Simulation summary

Compound & Space group & Functional & Formation energy per atom [eV per atom] \\
\hline
AlBrI₂ & #2 & rVV10 & -1.12 \\
AsGa₃N₄ & #160 & r2SCAN+D3(BJ)-ATM & -0.15 \\